- Al₃SbTe₂ (P3m1, #156): r2SCAN+rVV10 magnetic moment 0.00 μB per atom
- ZrIn₂₆ (I4/mmm, #139): GGA-PBEsol magnetic moment 0.00 μB per atom
- BOF (boron oxyfluoride) (Pca2₁, #29): r²SCAN magnetic moment 0.00 μB per atom
- MgAl₂N₂ (R3̄m, #166): r²SCAN magnetic moment 0.00 μB per atom
- FeIr(BO₃)₂ (R3̄, #148): r2SCAN+U magnetic moment 0.00 μB per atom
- Zr₂Ge₃Te (Cmcm, #63): r²SCAN magnetic moment 0.00 μB per atom
- CaMgZn2(NH2)3F5 (P1): HSE magnetic moment 0.00 μB per atom
- BC35N2 (Cm): r2SCAN+rVV10 magnetic moment 0.00 μB per atom